Calculated properties

clean ruthenium (0001) surface, reaction Ru(tmm)(CO)3 → Ru(tmm)(CO)3* (between the inhibitors; Ru(tmm)(CO)3 = tricarbonyl(trimethylenemethane)ruthenium) at a full inhibitor layer of (tert-butyl)(dimethylamino)dimethylsilane (bound by SiMe2(tBu)(NMe2) → SiC8H20N* + ½ H2; 1.9 per nm²), 1.57 nm² surface unit cell by r2SCAN+rVV10 (remark: not checked against measurements; the inhibitors move aside, over an unknown barrier) -> ΔE_r for forming the adsorbed products from the non-interacting reactants -1.87 eV
OH-terminated amorphous InGaZnO4 (6.9 OH nm⁻²), reaction [C6H5N]H* + Ru(EtCp)2 → [C6H5N]Ru(EtCp)* + EtCpH (Ru(EtCp)2 = bis(ethylcyclopentadienyl)ruthenium) at a full inhibitor layer of aniline (bound by aniline + OH* → C6H6N* + H2O; 4.3 per nm²), less one molecule per cell,, 1.16 nm² surface unit cell by rev-vdW-DF2//r2SCAN+rVV10 (remark: not checked against measurements; one patch of a glass that a learned potential made; the slab has a lower form) -> ΔE_r for forming the adsorbed products from the non-interacting reactants 2.31 eV, reaction energy to the fully separated products, referenced to the separated reactants 2.57 eV
HfO2 (amorphous, 6.7 surface F per nm²), reaction MoOCl4 → MoOCl3* + Cl* (with one of the surface's O pulled off it and onto the Mo in the product's settled form), 1.19 nm² surface unit cell by r2SCAN+rVV10 (remark: not checked against measurements; one patch of a glass that a learned potential made; the slab has a lower form) -> ΔE_r for forming the adsorbed products from the non-interacting reactants, with the surface annealed -1.96 eV
bare C54 TiSi2(001) surface, reaction C5H7O2* + H2O → Hacac + OH* at a full inhibitor layer of acetylacetone (enol) (bound by Hacac → C5H7O2* + H*; 2.6 per nm²), 1.57 nm² surface unit cell by rev-vdW-DF2//r2SCAN+rVV10 (remark: r2SCAN+rVV10 missed its lab check on layers' densities and losses; a structure isn't fully relaxed; the slab has a lower form) -> ΔE_r for forming the adsorbed products from the non-interacting reactants -0.19 eV, byproduct desorption energy, E_des 1.52 eV
wurtzite-structure (B4) CoO(0001) with 5.7 bridging OH per nm², standing in for the native oxide of cobalt, reaction C3H9Si* + H2O → C3H10OSi + H* at a full inhibitor layer of (dimethylamino)trimethylsilane (bound by SiMe3(NMe2) + H* → SiC3H9* + C2H7N; 2.8 per nm²), 1.40 nm² surface unit cell by HSE06-D3(BJ)//r2SCAN+rVV10 (remark: r2SCAN+rVV10 missed its lab check on layers' densities and losses) -> ΔE_r for forming the adsorbed products from the non-interacting reactants 0.05 eV, reaction energy to the fully separated products, referenced to the separated reactants 0.84 eV, byproduct desorption energy, E_des 0.79 eV
a-MoO3 with 4.1 OH/nm² (Mo native oxide model), reaction O-H* + Mo(C6H6)2 → O-Mo(C6H6)(C6H6·H)*, 1.46 nm² surface unit cell by rev-vdW-DF2//r2SCAN+rVV10 (remark: not checked against measurements; a structure isn't fully relaxed; one patch of a glass that a learned potential made) -> ΔE_r for forming the adsorbed products from the non-interacting reactants -1.66 eV
disordered RuO2 adlayer on Ru(0001) with surface OH coverage of 3.8 per nm² (model of native RuOx on Ru), reaction O-H* + Zr(NMe2)4 → O-Zr(NMe2)3* + HNMe2 (Zr(NMe2)4 = tetrakis(dimethylamido)zirconium), 1.57 nm² surface unit cell by optB88-vdW//r2SCAN+rVV10 (remark: not checked against measurements; its electronic state is in doubt; one patch of a glass that a learned potential made) -> ΔE_r for forming the adsorbed products from the non-interacting reactants -3.74 eV, reaction energy to the fully separated products, referenced to the separated reactants -2.35 eV, reaction energy including product desorption, relative to the separated reactants, with the surface annealed -2.43 eV, byproduct desorption energy, E_des 1.38 eV
TiN(111), with a full layer of F in the places of the next N, reaction F* + MoOCl4 → Cl* + MoOFCl3, 0.93 nm² cell by RPBE//r2SCAN+rVV10 (remark: not checked against measurements; a structure isn't fully relaxed; other bonds change too; the product isn't quite the equation's) -> reaction energy to the fully separated products, referenced to the separated reactants 2.34 eV
(0001) surface of β-Si3N4 bearing 6.0 chlorine atoms and 6.0 NH groups per square nanometer, reaction Ru(dmbd)(CO)3 → Ru(dmbd)(CO)2* + CO (Ru(dmbd)(CO)3 = tricarbonyl(2,3-dimethylbutadiene)ruthenium), 1.50 nm² surface unit cell by rev-vdW-DF2//r2SCAN+rVV10 (remark: not checked against measurements) -> ΔE_r for forming the adsorbed products from the non-interacting reactants 1.15 eV, reaction energy to the fully separated products, referenced to the separated reactants 1.24 eV, byproduct desorption energy, E_des 0.09 eV
Mo(110) with a (2×1) overlayer of 0.5 ML O in threefold hollow sites, reaction Hf(NEtMe)4 → C12H31HfN4* + H* (by C-H scission, on the surface's metal atoms; Hf(NEtMe)4 = tetrakis(ethylmethylamido)hafnium), 1.12 nm² surface unit cell by RPBE//r2SCAN+rVV10 (remark: not checked against measurements; other bonds change too) -> ΔE_r for forming the adsorbed products from the non-interacting reactants 1.38 eV
θ-TaN(0001), with a full layer of NH in the places of the next N, reaction N-H* + SiMe3(NMe2) → N-SiMe3* + HNMe2 (SiMe3(NMe2) = (dimethylamino)trimethylsilane), 0.89 nm² cell by r2SCAN+rVV10 (remark: not checked against measurements; a structure isn't fully relaxed) -> ΔE_r for forming the adsorbed products from the non-interacting reactants -0.79 eV, reaction energy to the fully separated products, referenced to the separated reactants -0.33 eV, byproduct desorption energy, E_des 0.46 eV
bare β-Mo2N(001), reaction Hf(NMe2)4 → C8H23HfN4* + H* (by C-H scission, on the surface's metal atoms; Hf(NMe2)4 = tetrakis(dimethylamido)hafnium), 1.44 nm² surface unit cell by optB88-vdW//r2SCAN+rVV10 (remark: not checked against measurements; its electronic state is in doubt; r2SCAN+rVV10's magnetism here may be an artefact; the slab has a lower form) -> ΔE_r for forming the adsorbed products from the non-interacting reactants -3.80 eV